Simulation summary

Within DFT (r2SCAN), the (11-20) surface of Ba2BiNbO6 (barium bismuth niobium oxide) [R-3] is found to have an ionization potential (IP) of 5.65 eV.